Calculated properties

a mean-field microkinetic model on RPBE//rev-vdW-DF2 (worse than guessing on published processes) run on thermal ALD of Mo3Si on Si-terminated Mo3Si(110) using Mo(CO)6, SiH4 and H2 in sequence, doses: 10 Pa for 2 s then 100 Pa for 10 s then 100 Pa for 10 s, with 5 s purges (remark: this model missed its lab check; growth from the precursor alone may be false; the model has no sink for the precursor's carbon, so any that stays limits growth; no growth of Mo3Si; that may be false, as this functional puts deposition too far uphill) finished: net Mo atom uptake per ALD cycle at 400 °C = 0.00 atoms/nm², net Si atom uptake per ALD cycle at 400 °C = 0.00 atoms/nm²
a mean-field microkinetic model on RPBE//rev-vdW-DF2 (worse than guessing on published processes) run on MoCl4/SiCl4/H2 thermal ALD of MoSi2 (dosed in that order) on Si-terminated t-MoSi2(112) (t = tetragonal), doses: 10 Pa for 2 s then 100 Pa for 10 s then 100 Pa for 10 s, with 5 s purges (remark: this model missed its lab check; some by-products' volatility is assumed; no growth of MoSi2; that may be false, as this functional puts deposition too far uphill) finished: net Mo atom uptake per ALD cycle at 100 °C = 0.00 atoms/nm², net Si atom uptake per ALD cycle at 100 °C = 0.00 atoms/nm², net Mo atom uptake per ALD cycle at 300 °C = -0.027 atoms/nm², net Si atom uptake per ALD cycle at 300 °C = -0.055 atoms/nm²
a mean-field microkinetic model on RPBE//rev-vdW-DF2 (worse than guessing on published processes) run on thermal ALD of Mo on Mo(110) from Mo(CH2CHCHCH2)3, then HCOOH, doses: 10 Pa for 2 s then 100 Pa for 10 s, with 5 s purges (remark: this model missed its lab check; the precursor already loosens a ligand as it lands; the model has no sink for the precursor's carbon, so any that stays limits growth; saturation is unsure, as dense layers rebuild the surface; self-limited growth) finished: net Mo atom uptake per ALD cycle at 400 °C = 1.1 atoms/nm²